DFT results

At the HISS level, the (010) surface of P4N6O in Pnnm (3.4 Å film) shows an E_vac − E_VBM of 7.1 eV.

At the HSE06+D3(BJ) level, a neutral Zr-site vacancy (site 1 of 2) in ZrSe₂ in P6₃/mmc (36-atom cell, Se-rich growth conditions) (remark: doubtful: it includes the strain energy of another functional's geometry) shows a formation energy E_f of 2.6 eV.

At the DFT (LDA) level, the (010) face of MnFe₄PtNi₂ in Cm (5.4 Å thick film) shows a WF of 4.1 eV.

According to hybrid DFT (HSE06), a neutral Mo-site vacancy (14-fold site) in Mo₄Cr₃ in P6/mmm (cell size N_atoms = 28) has a density of electronic states g(E) within roughly 0.4 eV on either side of the Fermi level of 0.632 states/eV per atom.